Simulation summary

With r2SCAN meta-GGA, we obtain for an O atom (bonded to 1 In, 1 Ga and 1 Zn at 1.82 to 2.21 Å) in amorphous phase of InGaZnO4 (270 K/ps quench) (defect-free, quenched sample 6) (remark: such values missed their lab check; a learned potential made the glass) a nuclear quadrupole coupling constant C_Q of ¹⁷O of 5.50 MHz and a ηQ of 0.17.